{"formula": "PdCaO3", "sg": "#63", "case": "temperature: 300", "xc": "Boltzmann equation in the hybrid HSE06", "average lattice thermal conductivity at 300 K (HSE06) [W m⁻¹ K⁻¹]": 24.7, "lattice thermal conductivity along the least conductive direction at 300 K (BTE, HSE06) [W m⁻¹ K⁻¹]": 12.16, "lattice thermal conductivity anisotropy ratio κ_max/κ_min at 300 K (BTE, HSE06)": 3.38, "mean frequency-normalised phonon linewidth at 300 K from HSE06 Boltzmann transport [%]": 0.72, "wave-like tunneling fraction of κL at 300 K from the Boltzmann transport equation with HSE06 [%]": 0.94}